Calculated properties

orthorhombic HfW2TiO8 (#44) | PET-OMAD-S (machine-learned potential) | lowest optical phonon at the zone centre (negative if imaginary): 93.54 cm⁻¹
rhombohedral MgHg2ZnTe4 (#160) | DFT-PBEsol | lowest optical phonon at the zone centre (negative if imaginary): 18.64 cm⁻¹